Relaxed structures from a DFT study of the gas-phase ligand exchange Al(CH3)2Cl + TiCl4 → Al(CH3)Cl2 + Ti(CH3)Cl3

They can include metastable forms and fragments. Learned potentials proposed many of the starting structures.

The products' complex (1 Al, 2 C, 5 Cl, 6 H and 1 Ti atoms, singlet), relaxed in ωB97X-D3(BJ):
15
pbc="F F F"
Al 1.267 -0.172 0.868
C 2 -0.954 2.468
H 1.216 -1.428 3.081
H 2.499 -0.19 3.087
H 2.751 -1.723 2.224
C -1 0.654 -2.375
H -0.115 1.272 -2.135
H -0.691 -0.289 -2.846
H -1.71 1.211 -3.001
Cl 2.456 0.855 -0.54
Ti -1.782 0.284 -0.562
Cl -3.028 2.077 -0.436
Cl -0.077 -1.535 -0.278
Cl -0.488 1.186 1.294
Cl -3.299 -1.246 -0.851

The reactants' complex (1 Al, 2 C, 5 Cl, 6 H and 1 Ti atoms, singlet), relaxed in ωB97X-D3(BJ):
15
pbc="F F F"
Al -0.197 -0.034 0.796
C -0.473 1.241 2.23
H -1.444 1.078 2.727
H 0.307 1.149 3.006
H -0.459 2.279 1.862
C -0.062 -1.965 0.907
H 0.746 -2.275 1.591
H -0.998 -2.409 1.287
H 0.141 -2.417 -0.077
Cl -1.477 0.526 -0.985
Ti 0.469 0.581 -2.535
Cl 0.114 -1.43 -3.204
Cl -0.686 2.001 -3.696
Cl 2.4 0.989 -3.461
Cl 1.619 0.685 -0.448
